Computed values

r2SCAN meta-GGA run on ZnPbGeSe₄ (space group I222) finished: magnetic moment = 0.00 Bohr magnetons per atom
r²SCAN+rVV10 run on SnSrNa₂Se₄ (space group Fmm2) finished: magnetic moment = 0.00 Bohr magnetons per atom
r2SCAN meta-GGA run on SnRuHf (space group P-62m) finished: magnetic moment = 0.00 Bohr magnetons per atom
r²SCAN+rVV10 run on CsBiS₂O₈ (space group P321) finished: magnetic moment = 0.00 Bohr magnetons per atom
r2SCAN meta-GGA run on Tl2TeO3 (space group Cm) finished: magnetic moment = 0.00 Bohr magnetons per atom
r²SCAN+rVV10 run on NbTe2 (space group Fd-3m) (remark: the magnetic order is undecided) finished: magnetic moment = 0.03 Bohr magnetons per atom
HSE06 hybrid DFT run on ilmenite cadmium metastannate (space group R-3) finished: magnetic moment = 0.00 Bohr magnetons per atom
HSE06 hybrid DFT run on tetragonal bismuth oxybromide (space group P4/nmm) finished: magnetic moment = 0.00 Bohr magnetons per atom